Simulation summary

Fe_Pt in Ir₃Pt in P4/mmm (1/8 substitution) was studied in r2SCAN, where its substitution energy equals -0.68 eV.

Li_Pd (next to 4 Ag and 8 Pd) in HfPd₆Ag in P4/mmm (1/24 substitution) was studied in HSE06, where its substitution energy equals -0.80 eV.

Within r2SCAN, Zn substituting for Au in Cs3Au2I in P4/mmm (12.5% Zn) (remark: doubtful) is found to have a net spin moment of the cell of 0.399 μB and a largest spin moment on one atom of 0.022 μB.

The (100) surface of CsNaPo in P4/nmm (8.0 Å film) was studied in HSEsol, where its theoretical smallest direct gap equals 1.874 eV.

Neutral Oᵢ in In₂AlP₂As in Cm (36 atoms per supercell, pure elements as reference) was studied in mBEEF (remark: doubtful: it includes the strain energy of another functional's geometry), where its formation energy equals -2.64 eV.

Within PBEsol, a (1 0 0)-oriented surface of copper indium disulfide in Pnma (6.4 Å thick) is found to have a surface energy of 0.41 J/m².

Sr₃Au₄Cu₂ in C2/m was studied in PBEsol, where its formation energy equals -0.50 eV per atom.

Within HSE06, a neutral vanadium-on-chromium antisite in V₂CrGaO₆ in R3 (periodic cell with 40 atoms) is found to have a theoretical widest gap near the Fermi level of 2.502 eV, a theoretical gap between filled and empty levels of 2.502 eV, a net spin moment of the cell of 5 μB and a largest spin moment on one atom of 2.541 μB.